rev-vdW-DF2 run on uncovered (0001) face of ruthenium, band of the antisymmetric Ru-N stretch of NH bonded to N and two Ru (mixed with the skeletal bend at NH bonded to N and two Ru; one mode per cell) at the reacting site after the step N2H4 → NHNH2* + H* (N2H4 dissociates at a bond to H), slab model with a cell area of 1.0 nm² (remark: not checked against measurements; the product may have lower forms) finished: I_IR per cell (E ⊥ surface) = 0.0 km/mol
rev-vdW-DF2 run on SiI2 adsorbed on Si-terminated hexagonal MoSi2(10-11) (remark: this method missed its lab check on binding energies; the surface itself rearranges) finished: adsorption free energy in the harmonic approximation at 200 °C and 10 Pa = -1.31 eV, adsorption free energy in the harmonic approximation at 300 °C and 10 Pa = -1.03 eV, adsorption free energy in the harmonic approximation at 400 °C and 10 Pa = -0.76 eV
HSE06 on r2SCAN geometries run on InP (F-43m), C on In's site at the P core of the 30° Shockley partial, Burgers vector 1/6⟨112⟩, line along ⟨110⟩, glide plane (111), core structure: glide set, with its core atoms paired along the line, one defect per 16.7 Å of line (remark: the same calculation in r2SCAN missed its lab check in Si) finished: defect–dislocation interaction energy at E_F = E_g/2 above the VBM, attraction counted as positive, charge 0 at the core and +1 in bulk = 0.92 eV, binding energy to the dislocation in charge state +1 (positive = attractive) = 0.55 eV, binding energy to the dislocation in charge state 0 (positive = attractive) = 1.31 eV, binding energy to the dislocation in charge state -1 (positive = attractive) = 1.66 eV
rev-vdW-DF2 run on the reaction TiH(CH3)Cl2* → Ti(CH3)Cl2* + H* on Al-terminated γ-TiAl(110) (remark: this method puts whole depositions too far uphill) finished: ΔE_rxn (species adsorbed separately) = 0.00 eV
GGA-PBEsol run on rutile-phase TiO2 containing 2 Al in place of Ti and 1 vacant O site per 8 formula units, (110) film with in-plane lattice fixed to MoO2, most favorable arrangement found, P1 symmetry, a ≤ b in the ideal rutile frame, one domain, fixed-cell response at 0 K (remark: the same calculation in r2SCAN+rVV10 missed its lab check; the field probably drives it into or near another form; the cell is polar, so this may be a frozen ferroelectric's response; r2SCAN+rVV10 missed a lab check of how strain shifts anatase's soft mode; undoped rutile TiO2 comes out much too soft) finished: induced OOP polarization at 1 MV/cm (dielectrically softer sense) = 13.40 μC cm⁻², stored energy density at an out-of-plane field of 1 MV/cm in the softer direction = 7.91 J/cm³
ωB97M-V//r2SCAN+rVV10 run on amorphous HfO2 surface with an OH density of 6.7 nm⁻², inhibitor layer of isopropanol (bound by iPrOH + OH* → C3H7O* + H2O), 1.19 nm² periodic slab model (remark: r2SCAN+rVV10 missed its lab check on layers' densities and losses; one patch of a glass that a learned potential made; the full layer is unfavourable at 200 °C and 100 Pa) finished: saturation packing density, limited by available sites or by a loss of over 0.7 eV in energy gain relative to the first molecule = 5.0 molecules per nm²
r2SCAN ΔSCF on r2SCAN+rVV10 geometries run on unpassivated germanium (100) in the p(2×2) tilted-dimer structure, O atom (bonded to 3 Ge of the surface) of reacted O3 (split into O (on Ge) and O2 (on Ge)), surface coverage 0.78 nm⁻² (remark: not checked against measurements; other products may be lower) finished: O 1s CLS vs. O-bonded O in gas-phase O3 = -5.99 eV, initial-state component of the O 1s binding-energy shift with respect to O bonded to one other O in the free O3 molecule = -2.13 eV, O 1s final-state shift with respect to O bound to O in gas-phase O3 = -3.86 eV
LAK on r2SCAN geometries run on amorphous In-Ga-Zn-O (In:Ga:Zn = 10:1:1), In atom (with a share of the trapped electrons; neighbours O at 2.10, 2.13, 2.16 and 2.35 Å; nearest metal In at 2.83 Å; 3.87 Å from the defect) at interstitial H (charge -1; as a hydroxyl; nearest metals Ga at 2.4 Å, In at 2.8 Å, In at 3.0 Å, In at 3.1 Å and In at 3.1 Å) (remark: such values missed their lab check, which had only other elements; a learned potential made the glass; metals trap two of the electrons, and in HSE06 such forms are almost never as stable as charge +1; includes a lasting rearrangement of the glass) finished: ¹¹⁵In quadrupolar coupling constant C_Q = 162 MHz, EFG tensor asymmetry = 0.77
rev-vdW-DF2 on r2SCAN+rVV10 geometries run on amorphous silicon oxycarbide with 9% C and no H (modelled as Si42C10O64), one triplet O2 molecule, at one cell's bottleneck, in a ring of 12 Si, 1 C and 11 O atoms, centred 2.94 Å from the nearest atom of the undisturbed glass, closest contact O to O 2.63 Å (remark: not checked against measurements; the glass is a bond-switching model; the search can miss sites where the gas takes an electron or reacts; the barrier is only a lower bound for its path) finished: overall permeation barrier along the optimal minimum-energy path (MEP) through the glass, referenced to the isolated gas species = 0.08 eV, percolation barrier for diffusion through the glass, measured from the deepest site = 0.33 eV
r²SCAN run on HfZrO4 (P21), Al on Zr's site, an ordered alloy finished: Bader charge on Al for defect charge state q = +1 = 2.60 e, Bader charge on Al for defect charge state q = -1 = 2.59 e
rev-vdW-DF2 run on CH3NHCH* on Rh(111) (remark: this method missed its lab check) finished: ΔE_form with CH4, NH3 and H2 gases as the energy reference = 1.22 eV
CCSD(T)//ωB97X-D3(BJ) run on electron-impact ion-pair formation from gas-phase Mg(SiH3)Cl giving Mg(SiH3)⁺ and Cl⁻ (remark: not checked against measurements) finished: thermodynamic threshold (T = 0 K) = 7.80 eV
r2SCAN molecular dynamics run on dimerized Si(100) (2×1) carrying 3.4 F atoms/nm² on former Cl sites of an adlayer of one Cl per dimer atom, recoil ejection of SiF from the surface, T = 0 K, supercell area 1.18 nm², outward normal recoil of the whole SiF species, with its Si atom 1.93 Å deeper than the topmost atom and 3 Si–Si bonds to the surface (remark: not checked against measurements) finished: est. post-escape outward K.E. of SiF (recoil energy 8.091 eV) = 0.09 eV, est. post-escape outward K.E. of SiF (recoil energy 9.13 eV) = 1.59 eV
rev-vdW-DF2 run on clean W(110) single-crystal surface, ordered monolayer of the thiol C11H22S (R-SH → RS* + ½ H2, R = undec-10-enyl), molecules packed at 4.04 per nm², 2 to a cell (remark: this kind of calculation missed its lab check; such changes were mostly too negative) finished: work function difference (coated minus uncoated) = -1.76 eV
PBEsol ΔSCF on r2SCAN geometries run on amorphous Al2O3 between Mo(110) electrodes with 6.2 more O per nm², Mo atom (bonded to 1 O at 2.21 Å, 8 Mo at 2.53 to 3.30 Å and 1 Al at 2.78 Å; 2.0 Å from the defect's centre; in the electrode's outer plane) at an O vacancy (1.2 Å outside the electrode's outer plane) in a stack (remark: atoms' shifts narrowly missed their lab check; one small model of the interface; the stack has a lower, rebuilt form) finished: Mo 3d5/2 binding energy relative to the Fermi level, calibrated to one measured line = 227.98 eV, Mo 3d BE shift vs. the mean BE inside the defect-free electrode = -0.14 eV, Mo 3d core-level shift in the initial-state approximation, relative to the average for atoms inside the electrode in the absence of the defect = -0.11 eV, ΔE_B(Mo 3d), final-state component, with zero at the mean line inside the electrode of the defect-free stack = -0.03 eV
ωB97M-V//ωB97X-D3(BJ) run on the gas-phase dissociative electron attachment e⁻ + Mg(tBu)Cl → Mg(tBu)⁻ + Cl (remark: not checked against measurements) finished: thermodynamic threshold (T = 0 K) = 3.85 eV
PBEsol + Landauer transport run on Zn replacing Si at the (011) twin boundary of C54-type TiSi2, solute coverage 0.88 nm⁻², axes a < b < c (remark: the same calculation in r2SCAN missed its lab check on pure metals' clean boundaries; may not be converged) finished: segregation-induced change in GB specific resistance = 0.14 fΩ m², AR = 0.923 fΩ m², average reflection probability R = 36.1 %, area-normalized Landauer conductance = 0.3908 ×10¹⁵ S/m²
r2SCAN+rVV10 run on amorphous Si3N4 surface terminated with 4.3 NH2 and 4.3 NH per nm², etch step (*N)2(*NH)SiF + HF(g) + H2O(g) → (*N)(*NH)SiF2 + *NH + H2O(g) (HF breaking the Si-N back bond (to *N), with H2O as the proton's relay), Si center, neighbors before reaction F (1.61 Å), N (1.70 Å), N (1.78 Å) and N (1.82 Å), scission of the 1.78 Å bond, 1.16 nm² cell (remark: one patch of a glass that a learned potential made; one site of one small amorphous model; the surface is metastable, as it has a lower form) finished: pre-reaction highest occupied energy level of the slab with respect to vacuum = -4.75 eV, slab LUMO energy vs. vacuum before the reaction step = -0.89 eV
HSE06 ΔSCF on r2SCAN geometries run on monoclinic InGaZnO4 (P2/m, monoclinic), In-on-Zn antisite defect, Ga and Zn ordered in rows, charge +1, atom: O with 4 In at 2.06 to 2.19 Å, 2.1 Å from the defect (remark: such values missed their lab check) finished: ΔE_B(O 1s) relative to the same site in the perfect lattice = 0.71 eV, O 1s binding energy minus its site-averaged value in the defect-free lattice = 0.47 eV
ωB97M-V//ωB97X-D3(BJ) run on gaseous CBrI, name: bromoiodomethylene finished: E_el(S = 1) − E_el(S = 0) = 0.55 eV
rev-vdW-DF2//r2SCAN+rVV10 run on amorphous TiO2 surface with an OH density of 4.1 nm⁻², reaction O-H* + Hf(NMe2)4 → O-Hf(NMe2)3* + HNMe2 (Hf(NMe2)4 = tetrakis(dimethylamido)hafnium) at a full inhibitor layer of butanethiol (bound by BuSH + OH* → C4H9S* + H2O; 2.7 per nm²), less one molecule per cell,, 1.46 nm² periodic slab model (remark: not checked against measurements; from a constrained structure, not a true saddle; one patch of a glass that a learned potential made; the true top may be higher) finished: E_TS − E(separated reactants) = -1.34 eV, barrier height measured from the adsorbed state = 0.32 eV, shift of the transition-state energy by the inhibitor, inhibited less uninhibited surface, each at its best site = 0.43 eV
PBE0-D3(BJ) on r2SCAN+rVV10 geometries run on amorphous ZrO2, one H2 molecule, at one cell's lowest site, centred 2.39 Å from the nearest atom of the undisturbed glass, closest contact H to O 2.18 Å (remark: not checked against measurements; a learned potential made the glass; for the intact gas, which may also react with the glass) finished: gas insertion energy E_ins (w.r.t. the free gas, negative for binding) = -0.03 eV
r2SCAN+rVV10 run on bare RuAl(110), surface Ru atom (bonded to 6 Al and 4 Ru, and to C and Al of the adsorbate; 0.2 Å above the adsorbate-free surface's top heavy atom) beside intact adsorbed AlEt3, coverage 1.00 per nm² finished: smallest bond length d(Ru–Al) = 2.57 Å, largest bonded Ru–Al distance = 2.70 Å, lower end of the Ru–Ru bond-length range = 2.90 Å, maximum bond distance r_max(Ru–Ru) = 3.09 Å, Ru(surface)-C(adsorbate) bond distance = 2.32 Å, Ru(surface)-Al(adsorbate) bond distance = 2.50 Å
CCSD(T)//ωB97X-D3(BJ) run on reaction of IrH(CO)4 with CH3OH to form Ir(CH3O)(CO)4 and H2 in the gas phase (remark: the same calculation in ωB97M-V missed its lab check on transition metals' reaction enthalpies) finished: enthalpy change of the reaction at 298 K = 101.5 kJ mol⁻¹
ωB97M-V//ωB97X-D3(BJ) run on gaseous In(C5Me5)Me2, name: dimethyl(pentamethylcyclopentadienyl)indium finished: C 2p AO contribution to the ionized MO (vertical ionization) = 85 %, H 1s AO contribution to the ionized MO (vertical ionization) = 9 %, r_rms of the orbital vacated on vertical ionisation = 2.2 Å
ωB97M-V//r2SCAN+rVV10 run on amorphous Al2O3 with 7.2 OH per nm², reaction C4H10O3P* + H2 → BuPO3H2 + H* at a full inhibitor layer of butylphosphonic acid (bound by BuPO3H2 + OH* → PC4H10O3* + H2O; 5.4 per nm²), 1.11 nm² cell (remark: r2SCAN+rVV10 missed its lab check on layers' densities and losses; one patch of a glass that a learned potential made; other bonds change too; the reference surface relaxed to a lower form; the slab has a lower form) finished: reaction energy from the separated reactants to the separated products = 2.84 eV, desorption energy of the gaseous by-product = 1.20 eV
scalar-relativistic LDA run on pair of neutral Ne and Kr atoms in vacuum, lowest state found, E(AB) − E(A) − E(B) (remark: the same calculation in r2SCAN missed its lab check on noble gases' repulsion below 80 eV) finished: interaction potential at an internuclear distance of 0.45 Å = 1003.9 eV, interaction potential at an internuclear distance of 0.5 Å = 750.7 eV, interaction potential at an internuclear distance of 0.6 Å = 441.4 eV, interaction potential at an internuclear distance of 0.7 Å = 261.4 eV, interaction potential at an internuclear distance of 0.8 Å = 156.5 eV, interaction potential at an internuclear distance of 0.9 Å = 96.98 eV
ωB97M(2)//PBE0-D3(BJ) run on gas-phase reaction RuCp2 + H2 → RuCpH + CpH (remark: not checked against measurements) finished: reaction enthalpy ΔH_r at T = 298 K = 392.3 kJ mol⁻¹
r²SCAN run on N dopant at the coincident-lattice interphase boundary between Ir(111) and body-centred cubic Ta(110), 0.77 nm² of interface per solute atom, supercell with 6:5 surface cells, rotation angle 19.5°, in-plane strains in Ta of 0.8% and -1.3% (remark: this method missed its lab check; an idealized interface, with no sites tried inside the Ta; the conductor would break within itself first) finished: ΔW_sep per solute atom (Rice-Wang), solute on the Ir fracture surface, negative for embrittlement = 1.82 eV, change in ideal work of separation per area, solute remaining on the Ir surface = 0.38 J m-2
RPBE run on cubic Mo3Al (Pm-3n, cubic), off-center substitutional F at the Mo site (remark: not checked against measurements) finished: defect formation energy relative to the lowest-energy F site at the Mo-rich limit where a native defect becomes spontaneous = 0.76 eV, defect formation energy relative to the lowest-energy F site at the Al-rich limit where a native defect becomes spontaneous = 0.00 eV, defect formation energy relative to the lowest-energy F site, with chemical potentials halfway between their extremes = 0.00 eV
CCSD(T)//PBE0-D3(BJ) run on the gas-phase reaction ZnEt2(NHMe2) → ZnEt2 + HNMe2 (remark: not checked against measurements) finished: BDE at 298 K = 49.5 kJ mol⁻¹
rev-vdW-DF2 run on Mo(cyclo[C(CH2CH2)CHCHCHCH])(EtCp) adsorbed on Mo(110) finished: net charge of the adsorbed species by Bader analysis = -2.42 e, adsorption-induced work function change at a coverage of one adsorbate per 1.75 nm² = -1.17 eV, highest unscaled harmonic adsorbate frequency ω_max = 3049 cm⁻¹